crystal & case & method & modification-induced vacuum level shift, measured against the potential deep inside the slab [eV] \\
\hline
initially bare monoclinic ZrO2(-111), after replacing 5.3 O per nm² by 2 F each & 1.33 nm² cell & rev-vdW-DF2//r²SCAN+rVV10 & 1.74 \\